dielectric-dependent range-separated hybrid r2SCAN run on free-standing monolayer MoS2 (2H) under 4% biaxial tension (remark: such values missed their lab check) finished: absolute valence band edge energy on the vacuum scale = -6.36 eV
r2SCAN+rVV10 run on Si(100)-(2×1), with one F on each dimer atom (remark: a thin slab's edges, which may be those of its other face) finished: E_V relative to E_vac = -6.67 eV, absolute CBM position (vacuum level at 0) = -5.48 eV
dielectric-dependent range-separated hybrid r2SCAN run on free-standing monolayer WS2 (2H) under 2% biaxial tension (remark: such values missed their lab check) finished: absolute valence band edge energy on the vacuum scale = -6.32 eV
HSE06//r2SCAN+rVV10 run on chlorinated α-Al2O3(0001), with 5.1 terminal Cl and 5.1 bridging OH per nm² (remark: a thin slab's edges, which may be those of its other face) finished: E_V relative to E_vac = -9.45 eV, absolute CBM position (vacuum level at 0) = -2.57 eV
r2SCAN+rVV10 run on free-standing monolayer h-BN (remark: such values missed their lab check) finished: absolute valence band edge energy on the vacuum scale = -6.04 eV
HSE06//r2SCAN+rVV10 run on α-cristobalite SiO2(101) with 4.9 Cl per nm² (remark: a thin slab's edges, which may be those of its other face) finished: E_V relative to E_vac = -9.26 eV, absolute CBM position (vacuum level at 0) = -1.52 eV
HSE06+D3(BJ)//r2SCAN+rVV10 run on monolayer 1T-SnS2 (remark: a thin slab's edges, which may be those of its other face) finished: valence band maximum relative to the vacuum level = -7.41 eV, conduction band minimum relative to the vacuum level = -4.94 eV
HSE06//r2SCAN+rVV10 run on 4H-SiC(000-1), with one H on each top C atom (remark: a thin slab's edges, which may be those of its other face) finished: E_V relative to E_vac = -4.45 eV
HSE06//r2SCAN+rVV10 run on hydroxylated bixbyite Y2O3(111), with 3.1 bridging OH per nm² (remark: a thin slab's edges, which may be those of its other face) finished: E_V relative to E_vac = -5.77 eV
r2SCAN+rVV10 run on AlN(10-10), with one OH on each top Al and one H on each top N (remark: the surface is metastable, as it has a lower form; a thin slab's edges, which may be those of its other face) finished: E_V relative to E_vac = -6.92 eV, absolute CBM position (vacuum level at 0) = -1.83 eV
HSE06//r2SCAN+rVV10 run on hydroxylated rutile SnO2(110), with 4.7 terminal OH and 4.7 bridging OH per nm² (remark: a thin slab's edges, which may be those of its other face) finished: E_V relative to E_vac = -8.38 eV, absolute CBM position (vacuum level at 0) = -5.00 eV
HSE06//r2SCAN+rVV10 run on bare β-Ga2O3(010) (remark: the surface is metastable, as it has a lower form; a thin slab's edges, which may be those of its other face) finished: E_V relative to E_vac = -7.19 eV, absolute CBM position (vacuum level at 0) = -4.08 eV
DFT-HSE06 run on free-standing monolayer InSe (remark: such values missed their lab check) finished: absolute valence band edge energy on the vacuum scale = -6.43 eV
r2SCAN+rVV10 run on free-standing monolayer 1T-SnSe2 (remark: such values missed their lab check) finished: absolute valence band edge energy on the vacuum scale = -6.34 eV
r2SCAN+rVV10 run on bare rutile TiO2(110) (remark: this level lies at the slab's back; a thin slab's edges, which may be those of its other face) finished: E_V relative to E_vac = -7.53 eV
r2SCAN+rVV10 run on bare GaAs(110) (remark: a thin slab's edges, which may be those of its other face) finished: E_V relative to E_vac = -5.18 eV, absolute CBM position (vacuum level at 0) = -4.17 eV